Computed values

Calculations on the gas-phase dissociative ionization e⁻ + SiHF2Cl → SiF2Cl + H⁺ + 2 e⁻ with B2GP-PLYP-D3(BJ)//ωB97X-D3(BJ) (remark: not checked against measurements) yield a thermochemical threshold energy at 0 K of 17.62 eV.
Calculations on gaseous Ti(OtBu)2⁺ (cation of: bis(tert-butoxo)titanium) with ωB97M-V//ωB97X-D3(BJ) yield a ground-state spin multiplicity of 2.
With r²SCAN, we obtain for interstitial H at the Σ3 (111)[1-10] symmetric tilt grain boundary in CsCl-type RhAl (one solute atom per 0.61 nm²) (remark: not checked against measurements) a segregation energy from an interstitial site in bulk RhAl (negative if bound) (most stable site) of -0.94 eV.
With r²SCAN, we obtain for wurtzite GaN co-doped with Mg (4.17% of cation sites) and Hf (4.17% of cation sites) (unstressed single-domain crystal, disorder represented by a single Ga44Mg2Hf2N48 quasirandom cell) (remark: not checked against measurements) a piezoelectric constant e33 of 0.87 C/m², a piezoelectric constant e31 of -0.42 C/m², a piezoelectric constant e15 of -0.28 C/m² and a piezoelectric constant e31,f of a clamped film of -0.67 C/m².
Calculations on C in place of one Al atom 2.8 Å below the Al-terminated RuAl(100) surface (C relaxes off the site) with rev-vdW-DF2 (remark: this method missed its lab check on pure metals) yield a substitution energy (C taken from gaseous CH4 minus 2 H2, Al returned to solid Al) of 4.59 eV and a segregation energy (from the like site 5.8 Å deep, negative if this site is favored) of -0.22 eV.
Calculations on low-density a-InGaZnO4 containing one V_O, ρ = 4.75 g cm⁻³ (average over sites, Fermi energy at the conduction band bottom, with respect to ½O2) with DD-PBE0 (remark: a learned potential made the glass; not checked against measurements) yield a formation energy (charge +2) of 5.52 eV and a formation energy (charge 0) of 3.41 eV.
With scalar-relativistic r²SCAN, we obtain for an isolated pair of neutral K and Ni atoms (lowest electronic state found, the interaction energy over the bare nuclei's repulsion) (remark: not checked against measurements) a screening function (0.2 Å apart) of 0.261, a screening function (0.25 Å apart) of 0.202, a screening function (0.3 Å apart) of 0.156, a screening function (0.35 Å apart) of 0.122, a screening function (0.4 Å apart) of 0.0976 and a screening function (0.45 Å apart) of 0.0800.
Calculations on *SiBrN(CH3)2 → *SiN(CH3)2 + *Br on C54-TiSi2(111) (Si-terminated) with optB88-vdW//rev-vdW-DF2 (remark: the same calculation in rev-vdW-DF2 missed its lab check) yield an activation barrier from the adsorbed reactant of 0.46 eV.